According to PET-OMAD-S (machine-learned potential), Li3Tl in #225 ((111) biaxial strain, ε = +1%) has an E_strain of 0.658 meV/atom and an average in-plane stress (σ_xx + σ_yy)/2 (tensile > 0) of 0.594 GPa.